Simulation summary

[r2SCAN+rVV10] triclinic C₁₄H₃₂N₂O₈P₂ [P1̄]: electron density-of-states effective mass = 3.9 mₑ, Nc at 300 K = 1.9e+20 cm^-3, E_CB2 − E_CB1 = 0.30 eV, effective mass (holes) = 17 mₑ, hole DOS mass mdh = 12 mₑ, effective valence band density of states (300 K) = 1.1e+21 cm^-3
[r²SCAN] tetragonal Sr₂Pd₄GaSn₃ [P4̄m2]: volume-normalized absorption cross section of a small nanosphere in water (400–700 nm) = 39 μm²/μm³, volume-normalized absorption cross section of a small nanosphere in water (700–1350 nm) = 4.3 μm²/μm³
[r²SCAN] orthorhombic Ca₂SnS₃ [Immm]: stiffness coefficient c44 = 25.1 GPa, stiffness coefficient c55 = 56.3 GPa, stiffness coefficient c66 = 25.5 GPa
[r²SCAN] tetragonal ZrRh₂Pd [P4/mmm]: ħω_p = 5.35 eV, Fermi-surface rms average of vF = 4.31 ×10⁵ m/s, bulk resistivity × electron mean free path = 8.02 ×10⁻¹⁶ Ω m², minimum plasma frequency = 5.21 eV, largest principal value of ωp = 5.41 eV, ρλ product along the best axis = 7.68 ×10⁻¹⁶ Ω m²
[r²SCAN] La2PdIn3 [Pmm2]: shortest Pd–In bond length = 2.76 Å, nearest-neighbour spacing d(In–In) = 2.87 Å, shortest La–Pd bond length = 3.24 Å, shortest La–In bond length = 3.27 Å
[r²SCAN] SrCa2Rh [Cmcm]: abs(CQ) for Ca = 1.72 MHz, Ca NQR frequency ν_NQR (highest line) = 0.367 MHz, electric field gradient Vzz at Rh = 2.52 ×10²¹ V/m², ηQ(Rh) = 0.55
[r²SCAN] monoclinic CuBF₄ [P2₁/c]: stiffness coefficient c46 = 0.8 GPa
[r²SCAN] YCu2Zn10 [Fmmm]: width of the energy range where the principal components of Re ε differ in sign = 0.00 eV, average interband ε₂ between 800 and 2500 nm = 49
[HSE06] monoclinic Cs₅Ga₃Se₇ [C2/m]: theoretical minimum direct energy gap = 3.25 eV, theoretical band gap including spin-orbit coupling = 3.22 eV
[r2SCAN+rVV10] Rb3Y3ZrTe8 [R-3m]: mean Bader charge on rubidium atoms = 0.79 e, mean Bader charge on yttrium atoms = 1.87 e, mean Bader charge on zirconium atoms = 1.88 e, mean Bader charge on tellurium atoms = -1.23 e
[r²SCAN] cubic HfNbRu₂ [Fm3̄m]: average volume of hafnium atoms by Bader partitioning = 12.5 Å^3, average volume of niobium atoms by Bader partitioning = 13.8 Å^3, average volume of ruthenium atoms by Bader partitioning = 19.4 Å^3
[r2SCAN+rVV10] monoclinic CHLiO₂ [C2/c] (remark: elastically unstable): stiffness coefficient c44 = 3.1 GPa, stiffness coefficient c55 = 6.3 GPa, stiffness coefficient c66 = 0.3 GPa, stiffness coefficient c15 = -2.7 GPa, stiffness coefficient c25 = 1.3 GPa, stiffness coefficient c35 = 2.8 GPa
[r2SCAN+U shifted to the HSE06 gap] monoclinic K₂FePt₂O₆ [C2/m]: theoretical E_onset − Eg = 0.16 eV, direct absorption onset at α = 10 μm⁻¹ = 3.28 eV, optical absorption coefficient for vertical transitions at a wavelength of 589 nm = 1.5 per μm, limiting efficiency of a 0.5-micrometre-thick solar cell based on the direct absorption spectrum = 20.8 %
[r²SCAN] VWCr2 [Fm-3m]: mean Bader charge on vanadium atoms = 0.75 e, mean Bader charge on tungsten atoms = -0.75 e, mean Bader charge on chromium atoms = 0.00 e
[r2SCAN+rVV10] trigonal RbPbRhCl₆ [P312]: electron density-of-states effective mass = 9.3 mₑ, Nc at 300 K = 7.1e+20 cm^-3, E_CB2 − E_CB1 = 0.07 eV, effective mass (holes) = 5.0 mₑ, hole DOS mass mdh = 4.5 mₑ, effective valence band density of states (300 K) = 2.4e+20 cm^-3
[r²SCAN] HfNbSi [I4/mmm]: real part of the dielectric function at 633 nm = 3.7, imaginary part of the relative permittivity at 633 nm = 24
[r²SCAN] orthorhombic ZrNiB₄ [Cmmm]: mean Bader charge on zirconium atoms = 1.86 e, mean Bader charge on nickel atoms = 0.23 e, mean Bader charge on boron atoms = -0.52 e
[r2SCAN+U] monoclinic FeTaO₄ [P2/c]: electron effective mass along the b axis = 9.4 mₑ, electron mass parallel to the c-axis = 16 mₑ
[r²SCAN] orthorhombic La₂AgBiS₅ [Pnma]: electron density-of-states effective mass = 2.9 mₑ, Nc at 300 K = 1.2e+20 cm^-3, E_CB2 − E_CB1 = 0.00 eV, effective mass (holes) = 0.81 mₑ, hole DOS mass mdh = 0.79 mₑ, effective valence band density of states (300 K) = 1.8e+19 cm^-3
[r²SCAN] Sc2Ni2Cu [Immm]: volume-normalized absorption cross section of a small nanosphere in water (400–700 nm) = 16 μm²/μm³, volume-normalized absorption cross section of a small nanosphere in water (700–1350 nm) = 5.9 μm²/μm³
[r²SCAN] hexagonal Zr₄InGeC₂ [P6̄m2]: real part of the dielectric function at 633 nm = 2.2, imaginary part of the relative permittivity at 633 nm = 18
[r²SCAN] tetragonal HfCoGa₂ [I4mm]: Im ε_inter at ħω = 0.5 eV = 59, Im ε_inter at ħω = 0.75 eV = 37, Im ε_inter at ħω = 1 eV = 31, Im ε_inter at ħω = 1.25 eV = 22, Im ε_inter at ħω = 1.5 eV = 21, Im ε_inter at ħω = 2 eV = 22
[r2SCAN shifted to the HSE06 gap] LiBa5GaN3F5 [Pnma]: theoretical E_onset − Eg = 0.25 eV, direct absorption onset at α = 10 μm⁻¹ = 2.82 eV, optical absorption coefficient for vertical transitions at a wavelength of 589 nm = 0.00 per μm, limiting efficiency of a 0.5-micrometre-thick solar cell based on the direct absorption spectrum = 11.2 %
[r2SCAN+rVV10] C14H18CuN4O14 [P-1]: carbon 2p occupation number per atom = 2.6, occupied C 2p band centre relative to the VBM = -5.75 eV, oxygen 2p occupation number per atom = 4.6, occupied O 2p band centre relative to the VBM = -4.28 eV